| Compound | Space group | Case | Method | Remark | Result |
|---|---|---|---|---|---|
| wurtzite GaN | - | complex of a substitutional B impurity at the Ga site and Be at an interstitial site, charge +1, spin 1/2, about Cs symmetry, nucleus: B with 3 N at 1.51 to 1.65 Å and 1 Be at 1.89 Å, part of the defect and with the most spin | PBEsol on HSE06 geometries | this charge is never the stable one | isotropic ¹¹B hyperfine coupling a 201 MHz; axial ¹¹B hyperfine coupling b (A∥ = a + 2b) 27.8 MHz; quadrupole coupling eQVzz/h of ¹¹B 0.90 MHz; net spin on the atom (in its Voronoi cell) 0.419 electrons |
| amorphous Ga-Zn-O with Ga:Zn = 2:1 | - | Zn atom (bonded to 4 O; 2.81 Å from the defect) at interstitial H (charge -1; as H on metal; nearest metals Ga at 1.6 Å, Zn at 2.1 Å, Zn at 2.8 Å, Ga at 2.9 Å and Zn at 3.5 Å) | HSE06 on r²SCAN geometries | such values missed their lab check; a learned potential made the glass; usually not the lowest form at this charge; includes a lasting rearrangement of the glass | quadrupole coupling C_Q of ⁶⁷Zn -14.7 MHz |
| HF attack on the Si–N bond of Si(SiH3)3–NHSiH3 (SiRN cluster model) in water | - | associative attack at 1 molar etchant, with 3 more water molecules included explicitly | ωB97M-V/C-PCM//B3LYP-D4 | this method missed its lab check; no saddle was found, so a constrained structure stands in for it | Gibbs energy of the second transition state relative to the separated reactants (Si-N breaks, 25 °C) 18.5 kJ/mol |
| 4H-SiC | - | complex of a substitutional B impurity at the Si site and a substitutional Sc impurity at the Si site, 4H polytype, charge 0, C1 symmetry, local vibrational mode: the 3rd highest of 3, mostly of atoms other than the defect's B, in a phonon gap | r²SCAN | - | share of the mode's kinetic energy (on a C 1.84 Å from the defect's B) 0.40; share of the mode's kinetic energy (on a C 1.61 Å from the defect's B) 0.13; share of the mode's kinetic energy (on a C 1.67 Å from the defect's B) 0.04; share of the mode's kinetic energy (on a C 1.68 Å from the defect's B) 0.04; share of the mode's kinetic energy (on the defect's B) 0.03 |
| Si(001)-2×1 with all other surface sites capped by H | - | band of the scissor of GeH2 bonded to Ge and Si (one mode per cell) at the reacting site after the step Ge2H6(g) → Ge2H5* + H* (at the two atoms of one dimer (bare Si and bare Si)), cell covering 2.4 square nanometres | r²SCAN+rVV10 | not checked against measurements; the product may have lower forms | infrared intensity (per cell, field normal to the surface) 16 km/mol |
| rutile GeO2 | P42/mnm | N on O's site next to N on O's site, charge -1, spin 1/2, about C1 symmetry, nucleus: Ge with 5 O at 1.87 to 1.93 Å and 1 N at 1.90 Å, 1.9 Å from the atom with the most spin | PBEsol on HSE06 geometries | - | quadrupole coupling eQVzz/h of ⁷³Ge 33.7 MHz; net spin on the atom (in its Voronoi cell) -0.003 electrons |
| the gas-phase addition OsO4 + BCl3 → OsO3(BCl2O)Cl | - | - | r²SCAN-D4//ωB97X-D3(BJ) | not checked against measurements; DFT didn't confirm the whole path | transition-state enthalpy at 298 K (relative to the separated reactants, singlet path, step 1 of 2) 22.5 kJ/mol |
| amorphous In-Zn oxide (In:Zn = 1:3) | - | Zn atom (bonded to 4 O at 1.89 to 2.00 Å), defect-free, quenched sample 7 | HSE06 on r²SCAN geometries | such values missed their lab check; a learned potential made the glass | quadrupole coupling C_Q of ⁶⁷Zn -16.8 MHz |
| monoclinic ZrO2 | P21/c | Ge on Zr's site next to Sr on Zr's site, in its lowest form at each charge | r²SCAN | the pair may not be bound; not checked against measurements | relaxation volume (charge -4, Fermi level at the valence band top) 26.6 Å³; relaxation volume (charge -4, Fermi level at the conduction band bottom) 26.2 Å³; slope of the formation energy with tensile biaxial strain in the (001) plane (charge -4, Fermi level at the valence band top) -491 meV/%; slope of the formation energy with tensile strain under uniaxial stress along [100] (charge -4, Fermi level at the valence band top) -277 meV/% |
| rutile (TiO2) | - | substitutional Pd impurity at the Ti site, charge -1, spin 1/2, about D2h symmetry | r²SCAN on HSE06 geometries | - | net spin on all the O atoms 0.19 electrons; net spin on all the Pd atoms 0.58 electrons; net spin on all the Ti atoms 0.23 electrons |
| amorphous In-Zn-O with In:Zn = 1:2 | - | Zn atom (bonded to 4 O at 1.88 to 2.11 Å), defect-free, melt-quenched sample 3 | HSE06 on r²SCAN geometries | such values missed their lab check; a learned potential made the glass | quadrupole coupling C_Q of ⁶⁷Zn -27.7 MHz |
| clean (111) surface of silver | - | surface Ag atom (bonded to 9 Ag, and to Mo of the adsorbate; 0.2 Å below the adsorbate-free surface's top heavy atom) beside the adsorbed product of the step MoCl5 → MoCl4* + Cl*, 0.87 nm⁻² coverage | r²SCAN+rVV10 | may be in another magnetic state; the product may have lower forms | shortest bond length Ag-Ag 2.74 Å; longest bond length Ag-Ag 2.92 Å; bond length Ag-Mo (to the adsorbate) 2.72 Å |